Simulation summary

* rhombohedral SrNiH₆ (112̄0) surface [R3̄m], 9.3 Å thick film: HSEsol+SOC (remark: doubtful: it includes the strain energy of another functional's geometry) surface energy 0.62 J/m^2
* tetragonal TiSiSb (100) surface [P4/nmm], 5.4 Å thick film: r2SCAN surface energy 1.54 J/m^2